Simulation summary

Compound & Space group & System & Method & Remark & Cleavage energy E$_{cl}$ [J/m²] \\
\hline
MnAs$_2$F$_{12}$ & P$\bar{1}$, triclinic & 2D form, 1 layer thick & r2SCAN+rVV10 & - & 0.24 \\
Mo4ReS8Se2 & Cm & free-standing 2D crystal, layer count 1 & rVV10 & - & 0.47 \\
GeSbTe$_3$ & R$\bar{3}$, rhombohedral & 2D form, 2L & r2SCAN+D3(BJ)-ATM & - & 0.26 \\
Ag$_2$MoBr$_6$ & R$\bar{3}$, rhombohedral & 2D form, 1 layer thick & r2SCAN+rVV10 & - & 0.25 \\
PtSn$_2$V$_2$Se$_{10}$ & Cm, monoclinic & 2D form, 1 layer thick & rVV10 & not the ground state; doubtful & 0.43 \\
CoPS3 & C2/m & sheet, 1 layer & rev-vdW-DF2 & - & 0.34 \\
MgMoF6 & C2/m & sheet, 2 layers & rVV10 & - & 0.31 \\
CuB2C8N8 & No. 12 & 2D form, layer count 2 & rVV10 & - & 0.47 \\